DFT results

- MgIn2Te4 (I-4), neutral In vacancy, In-rich: r2SCAN meta-GGA formation energy 2.71 eV
- Pr$_2$Hf$_2$O$_7$ pyrochlore: r2SCAN meta-GGA (remark: 4f moments left out) net spin moment 0.00 μB per atom
- Cu2BeSnTe4 (I-42m): HSE06 hybrid DFT calculated minimum direct energy gap 0.41 eV, calculated E$_g$ (with SOC) 0.09 eV
- ZrFe$_{15}$P$_{64}$ (C2, No. 5): r2SCAN meta-GGA V/N 14.4 Å³ per atom